The point defect C_N (next to 2 Ge and 2 Hf) in Hf₃Ge₃N₈ (Imm2) (12.5% C doping) was studied in B3LYP, where its theoretical largest eigenvalue gap in the neighborhood of the Fermi level equals 1.044 eV, its theoretical energy separation between the highest filled and lowest empty states equals 1.044 eV, its net magnetic moment of the simulation cell (spin only) equals 1 μB and its largest single-site spin moment (m_max) equals 0.388 μB.
Within DFT (LDA), the point defect V_Si× (site 1 of 2) in 6R-calcium disilicide (calcium-rich, 24 atoms/cell) (remark: doubtful: it includes the strain energy of another functional's geometry) is found to have an E_f of 0.6 eV.
Within DFT-r2SCAN, the (001) surface of FeB-type MnB (Pnma) (6.1 Å film) is found to have a magnetic moment of 1.2 Bohr magnetons per atom.
Within DFT-PBEsol, W substituting for Ta (site 1 of 3) in Ta3MoS6 (R3) (16.7% W) is found to have an a-axis lattice constant of 5.649 angstrom, a unit cell dimension c of 18.41 angstrom, an average distance from the dopant site to its 6 nearest neighbors of 2.429 angstrom and a relative variation of the volume per atom of -1.103 %.